DFT results

Ag2MgSnSe4 [I-4, #82], holes by HSE06 with spin–orbit coupling → peak τ-scaled power factor σS²/τ at 300 K 7.9 ×10¹⁰ W/(m K² s), peak τ-scaled power factor σS²/τ at 600 K 24 ×10¹⁰ W/(m K² s), peak τ-scaled power factor σS²/τ at 900 K 40 ×10¹⁰ W/(m K² s)
KPrS2 [R-3m, #166], electrons by HSE06 → peak τ-scaled power factor σS²/τ at 300 K 12 ×10¹⁰ W/(m K² s), peak τ-scaled power factor σS²/τ at 600 K 33 ×10¹⁰ W/(m K² s), peak τ-scaled power factor σS²/τ at 900 K 59 ×10¹⁰ W/(m K² s)
matlockite PbClF, electrons by r²SCAN with spin–orbit coupling → peak relaxation-time-normalized power factor at 300 K with S at least 100 μV K⁻¹ in absolute value 3.1 ×10¹⁰ W/(m K² s), peak relaxation-time-normalized power factor at 600 K with S at least 100 μV K⁻¹ in absolute value 27 ×10¹⁰ W/(m K² s)
K2AgAs [Cmcm, #63], electrons by HSE06 with spin–orbit coupling → peak relaxation-time-normalized power factor at 300 K with S at least 100 μV K⁻¹ in absolute value 4.0 ×10¹⁰ W/(m K² s), peak relaxation-time-normalized power factor at 600 K with S at least 100 μV K⁻¹ in absolute value 16 ×10¹⁰ W/(m K² s), peak relaxation-time-normalized power factor at 900 K with S at least 100 μV K⁻¹ in absolute value 35 ×10¹⁰ W/(m K² s)
LiOH·H2O [C2/m], electrons by HSE06 with spin–orbit coupling → peak τ-scaled power factor σS²/τ at 300 K 3.1 ×10¹⁰ W/(m K² s), peak τ-scaled power factor σS²/τ at 600 K 8.7 ×10¹⁰ W/(m K² s), peak τ-scaled power factor σS²/τ at 900 K 16 ×10¹⁰ W/(m K² s)
NaGaO2 [Pna21], holes by r²SCAN with spin–orbit coupling → peak τ-scaled power factor σS²/τ at 300 K 13 ×10¹⁰ W/(m K² s), peak τ-scaled power factor σS²/τ at 600 K 16 ×10¹⁰ W/(m K² s), peak τ-scaled power factor σS²/τ at 900 K 15 ×10¹⁰ W/(m K² s)
YbCuSb [P63/mmc, #194], electrons by r²SCAN with spin–orbit coupling (remark: The undoped crystal's own electrons and holes change the coefficient by 10 μV/K or more up to 10²¹ per cm³ at 300 K, up to 10²¹ at 600 K and up to 10²¹ at 900 K, and the second set's often at heavier doping and lower temperature too. Those values hang on the overlap, and on giving electrons and holes the same relaxation time. r2SCAN can close a real gap) → peak τ-scaled power factor σS²/τ at 300 K 21 ×10¹⁰ W/(m K² s), peak τ-scaled power factor σS²/τ at 600 K 55 ×10¹⁰ W/(m K² s), peak τ-scaled power factor σS²/τ at 900 K 92 ×10¹⁰ W/(m K² s)
Al4SiO8 [C2/m, #12], holes by HSE06 with spin–orbit coupling (remark: The holes are so heavy that they may hop rather than move in bands, which the calculation assumes) → peak τ-scaled power factor σS²/τ at 300 K 8.0 ×10¹⁰ W/(m K² s), peak τ-scaled power factor σS²/τ at 600 K 13 ×10¹⁰ W/(m K² s), peak τ-scaled power factor σS²/τ at 900 K 16 ×10¹⁰ W/(m K² s)
β-MoSi2 [P6222, #180], holes by HSE06 with spin–orbit coupling → peak τ-scaled power factor σS²/τ at 300 K 8.7 ×10¹⁰ W/(m K² s), peak τ-scaled power factor σS²/τ at 600 K 25 ×10¹⁰ W/(m K² s), peak τ-scaled power factor σS²/τ at 900 K 49 ×10¹⁰ W/(m K² s)
BaPbF6 [R-3, #148], electrons by HSE06 with spin–orbit coupling → peak τ-scaled power factor σS²/τ at 300 K 3.5 ×10¹⁰ W/(m K² s), peak τ-scaled power factor σS²/τ at 600 K 9.3 ×10¹⁰ W/(m K² s), peak τ-scaled power factor σS²/τ at 900 K 15 ×10¹⁰ W/(m K² s)
InAlF4 [C2/c, #15], holes by r²SCAN with spin–orbit coupling → peak τ-scaled power factor σS²/τ at 300 K 9.7 ×10¹⁰ W/(m K² s), peak τ-scaled power factor σS²/τ at 600 K 18 ×10¹⁰ W/(m K² s), peak τ-scaled power factor σS²/τ at 900 K 25 ×10¹⁰ W/(m K² s)
Cu2MgSiSeS3 [Cm, #8], holes by r²SCAN with spin–orbit coupling → peak τ-scaled power factor σS²/τ at 300 K 22 ×10¹⁰ W/(m K² s), peak τ-scaled power factor σS²/τ at 600 K 50 ×10¹⁰ W/(m K² s), peak τ-scaled power factor σS²/τ at 900 K 65 ×10¹⁰ W/(m K² s)
Ge4TeSe3 [R3m, #160], electrons by r²SCAN with spin–orbit coupling (remark: The undoped crystal's own electrons and holes change the coefficient by 10 μV/K or more up to 10¹⁸ per cm³ at 300 K, up to 10¹⁹ at 600 K and up to 10²⁰ at 900 K, and the second set's often at heavier doping and lower temperature too. Those values hang on the gap, and on giving electrons and holes the same relaxation time. r2SCAN usually makes a gap too narrow. HSE06 gives these bands a gap of 0.21 eV) → peak τ-scaled power factor σS²/τ at 300 K 7.2 ×10¹⁰ W/(m K² s), peak τ-scaled power factor σS²/τ at 600 K 28 ×10¹⁰ W/(m K² s), peak τ-scaled power factor σS²/τ at 900 K 58 ×10¹⁰ W/(m K² s)
CdSnP2 chalcopyrite, electrons by HSE06 with spin–orbit coupling → peak τ-scaled power factor σS²/τ at 300 K 1.2 ×10¹⁰ W/(m K² s), peak τ-scaled power factor σS²/τ at 600 K 3.3 ×10¹⁰ W/(m K² s), peak τ-scaled power factor σS²/τ at 900 K 12 ×10¹⁰ W/(m K² s)
K2PtCl4 [P4/mmm, #123], holes by r²SCAN with spin–orbit coupling → peak τ-scaled power factor σS²/τ at 300 K 18 ×10¹⁰ W/(m K² s), peak τ-scaled power factor σS²/τ at 600 K 20 ×10¹⁰ W/(m K² s), peak τ-scaled power factor σS²/τ at 900 K 17 ×10¹⁰ W/(m K² s)
high carnegieite (NaAlSiO4), electrons by r²SCAN with spin–orbit coupling → peak τ-scaled power factor σS²/τ at 300 K 3.0 ×10¹⁰ W/(m K² s), peak τ-scaled power factor σS²/τ at 600 K 8.3 ×10¹⁰ W/(m K² s), peak τ-scaled power factor σS²/τ at 900 K 16 ×10¹⁰ W/(m K² s)
Ca3BiAs [Pmmn, #59], holes by r²SCAN with spin–orbit coupling (remark: The undoped crystal's own electrons and holes change the coefficient by 10 μV/K or more up to 10¹⁹ per cm³ at 900 K, and the second set's often at heavier doping and lower temperature too. Those values, of which some even have their sign reversed, hang on the gap, and on giving electrons and holes the same relaxation time. r2SCAN usually makes a gap too narrow. HSE06 gives these bands a gap of 0.90 eV) → peak τ-scaled power factor σS²/τ at 300 K 5.3 ×10¹⁰ W/(m K² s), peak τ-scaled power factor σS²/τ at 600 K 9.6 ×10¹⁰ W/(m K² s), peak τ-scaled power factor σS²/τ at 900 K 15 ×10¹⁰ W/(m K² s)
NaYO2 [C2/c, #15], electrons by r²SCAN with spin–orbit coupling → peak τ-scaled power factor σS²/τ at 300 K 15 ×10¹⁰ W/(m K² s), peak τ-scaled power factor σS²/τ at 600 K 42 ×10¹⁰ W/(m K² s), peak τ-scaled power factor σS²/τ at 900 K 67 ×10¹⁰ W/(m K² s)
ZrTiO4 [I41/a, #88], holes by HSE06 with spin–orbit coupling → peak τ-scaled power factor σS²/τ at 300 K 16 ×10¹⁰ W/(m K² s), peak τ-scaled power factor σS²/τ at 600 K 38 ×10¹⁰ W/(m K² s), peak τ-scaled power factor σS²/τ at 900 K 45 ×10¹⁰ W/(m K² s)
TaVO5 [P21/c], electrons by r²SCAN with spin–orbit coupling → peak τ-scaled power factor σS²/τ at 300 K 5.1 ×10¹⁰ W/(m K² s), peak τ-scaled power factor σS²/τ at 600 K 11 ×10¹⁰ W/(m K² s), peak τ-scaled power factor σS²/τ at 900 K 15 ×10¹⁰ W/(m K² s)
ZnWO4 [C2/c, #15], electrons by HSE06 with spin–orbit coupling → peak τ-scaled power factor σS²/τ at 300 K 9.5 ×10¹⁰ W/(m K² s), peak τ-scaled power factor σS²/τ at 600 K 23 ×10¹⁰ W/(m K² s), peak τ-scaled power factor σS²/τ at 900 K 30 ×10¹⁰ W/(m K² s)
BiPdSbO6 [P-31c, #163], electrons by r²SCAN with spin–orbit coupling (remark: The undoped crystal's own electrons and holes change the coefficient by 10 μV/K or more up to 10¹⁸ per cm³ at 900 K, and the second set's often at heavier doping and lower temperature too. Those values hang on the gap, and on giving electrons and holes the same relaxation time. r2SCAN usually makes a gap too narrow. HSE06 gives these bands a gap of 2.10 eV) → peak τ-scaled power factor σS²/τ at 300 K 26 ×10¹⁰ W/(m K² s), peak τ-scaled power factor σS²/τ at 600 K 37 ×10¹⁰ W/(m K² s), peak τ-scaled power factor σS²/τ at 900 K 41 ×10¹⁰ W/(m K² s)
LiLa2HO3 [Immm, #71], holes by HSE06 with spin–orbit coupling → peak τ-scaled power factor σS²/τ at 300 K 9.2 ×10¹⁰ W/(m K² s), peak τ-scaled power factor σS²/τ at 600 K 18 ×10¹⁰ W/(m K² s), peak τ-scaled power factor σS²/τ at 900 K 25 ×10¹⁰ W/(m K² s)
Mo2Sb2O11 [R-3m], electrons by r²SCAN with spin–orbit coupling → peak τ-scaled power factor σS²/τ at 300 K 6.7 ×10¹⁰ W/(m K² s), peak τ-scaled power factor σS²/τ at 600 K 16 ×10¹⁰ W/(m K² s), peak τ-scaled power factor σS²/τ at 900 K 21 ×10¹⁰ W/(m K² s)